Simulation summary

formula & symmetry & system & method & remark & energy of adsorption per oxygen atom from 1/2 O$_2$, negative when bound, neglecting zero-point vibrations [eV] \\
\hline
NbAs & I41md & free-standing 2.95 nm thick (001) film, 20 atomic layers, unlike faces with the top one Nb-terminated, with 8.3 O atoms/nm² adsorbed in an ordered layer on the top face & PBEsol on rescaled r2SCAN geometries & not checked against measurements & -4.13 \\